Simulation summary

Crystal  Symmetry  Functional  Result
orthorhombic Au2O3  Fdd2, no. 43  r2SCAN  elastic tensor component C11 213 GPa; elastic tensor component C12 79.6 GPa; elastic tensor component C13 87.8 GPa; elastic tensor component C22 237 GPa; elastic tensor component C23 77.1 GPa; elastic tensor component C33 94.8 GPa
monoclinic Na3Fe2(PO4)3  C2/c, no. 15  r2SCAN+U  elastic tensor component C11 205 GPa; elastic tensor component C12 78.0 GPa; elastic tensor component C13 62.3 GPa; elastic tensor component C22 218 GPa; elastic tensor component C23 72.8 GPa; elastic tensor component C33 139 GPa
monoclinic La5Al2Sn5  C2/m, no. 12  r2SCAN  elastic tensor component C46 -9.8 GPa
cubic SrRh4Bi12  Im-3, no. 204  r2SCAN+rVV10  elastic tensor component C11 153 GPa; elastic tensor component C12 44.5 GPa; elastic tensor component C44 27.6 GPa